Calculated properties

[r2SCAN+rVV10] acetylacetone (enol) adsorbed on α-quartz SiO2(10-10) with 7.6 vicinal silanols per nm², molecular adsorption, coverage 0.76 nm⁻²: smallest H-acceptor separation among surface-donated O-H···O hydrogen bonds = 1.61 Å, largest-magnitude change in O-H bond length on adsorption (signed) = -0.033 Å, largest-magnitude change in C-O bond length on adsorption (signed) = 0.011 Å
[r2SCAN+rVV10] iPrOH adsorbed on Ge(100)-(2×1), with one OH and one H on each dimer, and every OH on the same side of the row, coverage 0.78 per nm², intact: smallest H-acceptor separation among surface-donated O-H···O hydrogen bonds = 1.71 Å, largest-magnitude change in O-H bond length on adsorption (signed) = 0.016 Å